| Formula | Space group | Theory | Volumetric mass density [g/cm³] | Average nearest-neighbor distance [Å] | a-axis length [Å] | Unit cell dimension c [Å] | ⟨d⟩ from the Te site to its 6 NNs [Å] |
|---|---|---|---|---|---|---|---|
| tetragonal Sr4BaTe5 | I4/mmm, #139 | r²SCAN | 4.785 | 3.349 | 4.802 | 33.88 | 3.393 |